Simulation summary

We ran CCSD(T) on pairs of molecules (with Hartree-Fock, MP2 and D4 for the rest) on dimorphite (As4S3) and found that its crystal lattice energy calculated with CCSD(T) is 114.2 kJ mol⁻¹.